DFT results

Q: What does GW (G0W0 from PBE) give for orthorhombic InGa2AlSb4 (Pmm2) (pressure: 6 GPa)?
A: The theoretical smallest direct gap is 1.219 eV.